1. Eu2PI in R-3m, (11-20) surface, 8.5 Å film: HSE06 (remark: doubtful) calculated band-gap energy 1.02 eV
2. Ga$_2$Gd in P6/mmm: HSE12s calculated band-gap energy 0.00 eV
3. Ruddlesden-Popper Cu$_2$K$_3$F$_7$: r2SCAN electronic density of states near the Fermi level (within about 0.4 eV) 0.182 states/eV per atom, spin polarisation in the vicinity of the Fermi level -99.29 %, largest single-site spin moment (m$_{max}$) 0.774 μ_B
4. ordered Zr$_{0.5}$Ti$_{0.5}$As in R3m, neutral Zr-on-As antisite defect (6-fold site), 28-atom cell: PBEsol electronic density of states near the Fermi level (within about 0.4 eV) 0.559 states/eV per atom
5. Sn$_3$In, slab model of the (0001) surface, about 11 Å thick, with Pb for the outermost In: PBEsol work function φ 4.05 eV
6. Os$_2$USi$_2$ in Fmmm, Bi replacing Si, 1 in 16: r2SCAN electronic density of states near the Fermi level (within about 0.4 eV) 0.580 states/eV per atom, spin polarisation in the vicinity of the Fermi level 1.78 %, net magnetic moment of the simulation cell (spin only) 0.127 μ_B, largest single-site spin moment (m$_{max}$) 2.212 μ_B
7. (001)-oriented Au$_2$PdMg$_8$ surface in Immm, 18.7 Å film: LDA calculated band-gap energy 0.00 eV
8. (0001)-oriented Mg$_4$Ca$_3$ surface in P6$_3$/m, 5.4 Å film: r2SCAN work function φ 3.17 eV